Simulation summary

[r²SCAN] an extra C atom in amorphous W2C, mean over cells, at the highest saddle of the easiest endless path (remark: a learned potential made the glass): closest host-atom distance from C = 1.91 Å, carbon coordination number = 5